Computed values

formula & case & functional & remark & result \\
\hline
interstitial F at the Si-terminated CoSi₂(111) ∥ N-terminated WC-prototype TaN(0001) coincidence interface & ground-state solute site, one solute per 0.86 nm² of interface, lattice-matched at 7:12 surface cells with a 10.9° twist, TaN strained by -2.2% and -2.2% & DFT-r2SCAN & an idealized interface, with no sites tried inside the TaN; a lower structure may exist; the clean interface may be only metastable & shortest F–Si interatomic distance involving the solute 1.77 Å; Q_Bader(F solute) -0.97 e; V_Voronoi of the F solute 13.1 Å3 \\
interstitial F at the coincidence interface of tetragonal MoSi2(110) with Si-terminated 3C-SiC(111) & most stable site, one solute atom per 0.71 nm², matched at 4:9 surface cells, rotated by 0.1°, SiC strained by -2% and -2.3% & DFT-r2SCAN & an idealized interface, with no sites tried inside the SiC & shortest F–Si interatomic distance involving the solute 1.72 Å; shortest F–Mo interatomic distance involving the solute 2.28 Å; Q_Bader(F solute) -0.98 e; V_Voronoi of the F solute 12.0 Å3 \\